β-Si3N4(0001) with no adsorbed species, band of the twist of CH2 bonded to C and N (the lower in wavenumber of 2 such; one mode per cell) at the reacting site after the step Hf(NEtMe)4 → Hf(NEtMe)3* + NEtMe*, cell area 1.5 nm² by PBEsol (remark: not checked against measurements; the product may have lower forms) → IIR per cell (E ⊥ surface) 0.6 km/mol
amorphous Ga-Zn oxide (Ga:Zn = 1:2), interstitial H (charge 0; as H on metal; nearest metals Zn at 1.8 Å, Zn at 1.8 Å, Zn at 2.0 Å, Zn at 2.6 Å and Ga at 2.8 Å) by HSE06 on r2SCAN geometries (remark: not checked against measurements; a learned potential made the glass; the structure isn't a minimum in HSE06; this form is never the stable one in HSE06) → standard deviation σ of the entire In, Ga and H hyperfine pattern in ESR 12.7 mT, rms width of the whole ESR spectrum from In, Ga and H hyperfine coupling with the dominant nucleus omitted 0.9 mT, unpaired-spin participation ratio relative to the cell size (about 160 atoms) 0.054
gaseous AsMe2(OEt) by PBE0-D3(BJ) → central-atom-to-ligand As-C distance 1.957 Å, central-atom-to-ligand As-O distance 1.807 Å, central As atomic charge from intrinsic atomic orbitals 0.79 e, Bader charge of the central As atom 1.19 e
gas-phase electron-impact dissociative ionization e + H2CN → HCN⁺ + H + 2e, parent molecule: methaniminyl radical by B2GP-PLYP-D3(BJ)//ωB97X-D3(BJ) (remark: not checked against measurements) → thermochemical onset at 0 K 14.54 eV
interstitial Ge atom in OSG (SiCOH) with two methyl groups per three Si atoms, charge q = 0, average of all cells by r2SCAN (remark: the glass is a bond-switching model) → Bader atomic charge of Ge at the TS of the hop 0.61 e, net spin moment at the migration saddle point 0 μB, nearest-neighbor distance of Ge at the transition state of migration 1.62 Å, E_strain(TS) of the amorphous host, migration 4.35 eV
an O vacancy in a stack of amorphous Al2O3 between TiN(001) electrodes, 8.7 Å from the electrode's outer plane at interface 2, in the amorphous Al2O3, at a site bonded to 3 Al, 8.6×10¹³ per cm² by LAK (remark: one site in one model) → charge state of the defect when the electrode sets the Fermi level 0.00 e, change in the electrode's Bader electron count caused by the defect 0.00
SiO2 on diamond(111), C atom (bonded to 1 H at 1.08 Å and 3 C at 1.52 to 1.53 Å; 0.8 Å into the diamond from the interface) in a stack by HSE06 ΔSCF (remark: atoms' shifts narrowly missed their lab check; one small model of the interface) → core-level C 1s binding-energy shift (relative to the mean line inside the diamond) -0.61 eV
reaction dmpd* + O* → CH3C(CH2)CHC(CH2)CH2* + OH* on Ru(10-15), dmpd: 2,4-dimethylpentadienyl by harmonic transition-state theory on RPBE//rev-vdW-DF2 → log10 of the forward rate coefficient in s⁻¹ per surface site at 200 °C, for unit coverages of the reactants -7.5, log10 of the forward rate coefficient in s⁻¹ per surface site at 300 °C, for unit coverages of the reactants -4.0, log10 of the forward rate coefficient in s⁻¹ per surface site at 400 °C, for unit coverages of the reactants -1.5, log10 kb (s⁻¹ per site, unit coverages) at 300 °C -1.0
La-doped polar orthorhombic ZrO2 (Pca2₁) with La on 6.25% of cation sites and charge-compensating vacancies on 1.56% of O sites, (001) film, in-plane biaxial strain +2%, a single quasi-random Zr30La2O63 configuration by PBEsol (remark: not checked against measurements) → a lattice parameter 5.390 Å, lattice constant b 5.178 Å, c-axis lattice parameter 5.055 Å
carbon adatom on a free-standing trigonal-prismatic (2H) MoTe2 monolayer by HSE06 (remark: the same atoms are lower as another defect; not checked against measurements) → binding energy of the free neutral atom to the sheet (positive if bound) 2.96 eV
monoclinic ZrO2 in P21/c, vacancy of O, charge -1, spin 1/2, on the O site with 4 Zr at a mean 2.21 Å, about C1 symmetry, nucleus: Zr with 6 O at 2.10 to 2.29 Å, with the most spin by HSE06 → atomic spin population (Voronoi partitioning) 0.295 electrons, net s-electron spin within the atom's projector augmented-wave sphere 0.018 electrons, integrated p spin density inside the atomic PAW sphere 0.001 electrons, d-orbital spin population in the atom's PAW sphere 0.182 electrons, f component of the site's PAW-sphere spin magnetisation 0.001 electrons
missing O atom with S added, near the boundary of amorphous HfO2 on amorphous InGa3Zn2O8, 0.2 Å from interface 1 on the amorphous HfO2 side by HSE06 (remark: one site in one model; one charge is only metastable; the glass itself may hold the carrier; includes a wider rearrangement of the stack; this method missed its lab check) → ε(+2/+1) − E_VBM, a-InGa3Zn2O8 3.52 eV
sodium interstitial in amorphous Si2N2O, charge q = +1, average of all cells by r2SCAN+rVV10 on r2SCAN geometries (remark: not checked against measurements; a learned potential made the glass; the guest binds to a flaw of the glass in some cells) → Em for migration 10 Å away from the lowest-energy site 2.46 eV
amorphous In-Ga oxide (In:Ga = 1:1), O atom (bonded to 3 In; to 3 In and 1 Ga without the defect; 3.45 Å from the defect) at an O vacancy holding one H (charge -1; as H on metal; the missing O was bonded to 4 In; nearest metals In at 2.1 Å, In at 2.3 Å, In at 2.3 Å, In at 2.6 Å and Ga at 3.1 Å) by HSE06 on r2SCAN geometries (remark: such values missed their lab check; a learned potential made the glass; it may ionize in a larger cell; metals trap two of the electrons, and in HSE06 such forms are almost never as stable as charge +1) → C_Q(¹⁷O) 2.60 MHz
amorphous indium gallium zinc oxide with an atomic ratio of In:Ga:Zn = 4:1:1, In atom (bonded to 5 O; 3.93 Å from the defect) at an O vacancy (charge +2; the missing O was bonded to 2 In and 2 Ga; nearest metals Ga at 2.2 Å, In at 2.3 Å, In at 2.5 Å, Ga at 2.8 Å and Zn at 3.3 Å) by r2SCAN (remark: such values missed their lab check, which had only other elements; a learned potential made the glass; includes a lasting rearrangement of the glass) → C_Q(¹¹⁵In) 203 MHz, electric-field-gradient (EFG) asymmetry η 0.12
electron-attachment-induced cleavage of vapor-phase SbOF into neutral SbO and the atomic fluorine anion by CCSD(T)//ωB97X-D3(BJ) (remark: not checked against measurements) → thermochemical onset at 0 K 1.36 eV
Si0.5Ge0.5(100)-(2×1), with one F on each dimer atom, etch step (*Si)2(*SiF)GeF → the surface without it + GeF2(g) (GeF2 leaving, with its neighbour's F), at a site where one Ge atom starts bonded to F at 1.74, Si at 2.40, Si at 2.41, Si at 2.46 Å, 1.22 nm² cell by HSE06-D3(BJ)//r2SCAN+rVV10 (remark: r2SCAN+rVV10 missed its lab check on barriers; for the first to leave a perfect terrace; one random arrangement of the alloy; the products lie above the transition state; the saddle covers only part of the step) → kinetic barrier 2.02 eV
amorphous Al2O3 with 7.2 OH/nm², W(CO)6 adsorbed on a full inhibitor layer of (dimethylamino)trimethylsilane (bound by SiMe3(NMe2) + H* → SiC3H9* + C2H7N; 2.7 per nm²), less one molecule per cell,, 1.11 nm² supercell by transition-state theory on r2SCAN+rVV10 (remark: not checked against measurements; one patch of a glass that a learned potential made; the slab has a lower form; with estimated vibrations) → activation energy for molecular desorption from the Arrhenius equation at 250 °C 0.59 eV, base-10 logarithm of the Arrhenius A factor for non-dissociative desorption in s⁻¹ at 250 °C 16.5, log10 of the molecular desorption rate constant in s⁻¹ at 150 °C 9.5, log10 of the molecular desorption rate constant in s⁻¹ at 250 °C 10.9, log10 of the molecular desorption rate constant in s⁻¹ at 350 °C 11.8
Be-alloyed rock-salt MgO containing 4 Be in place of Mg per 16 formula units, fully strained (111) epitaxial film on VN, one quasi-random configuration, SG P1 by r2SCAN+rVV10 (remark: not checked against measurements; for one orientation of the dopants) → E(strained) − E(stress-free) 9.6 meV per formula unit, average biaxial stress (+ tensile, − compressive) -3.3 GPa, externally imposed biaxial lattice strain (tension taken as positive) -1.46 %
C6H6 on the (111) surface of nickel by rev-vdW-DF2 → change in zero-point energy upon adsorption -0.05 eV, Bader charge on the adsorbate (net) -0.28 e, adsorption-induced work function shift Δφ for a surface area of 0.85 nm² per adsorbate -1.19 eV, highest harmonic wavenumber of the adsorbate 3046 cm-1
F atom transfer from adsorbed SiFI3 to the Si-terminated (112) surface of tetragonal WSi2, leaving SiI3* by optB88-vdW//rev-vdW-DF2 (remark: not checked against measurements) → ΔEr (each adsorbed species calculated separately) -1.46 eV
bis(N,N'-diisopropylacetamidinato)magnesium adsorbed on α-cristobalite SiO2(101) with 4.9 single silanols per nm², coverage 0.61 per nm², reacted: MgC16H36N4 (with H2 from the surface, on O), 2 Mg-N bonds opened by HSE06-D3//r2SCAN+rVV10 (remark: the same calculation in r2SCAN+rVV10 missed its lab check; other products may be lower) → adsorption energy of the reacted state relative to the gas-phase molecule (negative if exothermic) -3.64 eV
gas-phase dissociative ionization e⁻ + ZrCp2Me → ZrCp2⁺ + CH3 + 2 e⁻ by B2GP-PLYP-D3(BJ)//ωB97X-D3(BJ) (remark: not checked against measurements) → thermochemical onset at 0 K 8.12 eV
a bilayer of H-MoSTe (S-Mo-Te from the bottom) on WSe2 midway between AbA BaB and AbA CbC stacking, sites lettered from the bottom, anions in capitals, strained to a common lattice by optB86b-vdW (remark: not checked against measurements) → ΔV (top vacuum − bottom vacuum) 1332.0 mV